DFT results

Task: estimate the r2SCAN meta-GGA result for Pd6Ca2As3 (space group P-62m).
Answer: Fermi-level density of states 0.24 per eV per atom

Q: What does r2SCAN meta-GGA give for Ag2Mg3 (space group I4/mmm)?
A: The Fermi-level density of states is 0.26 per eV per atom.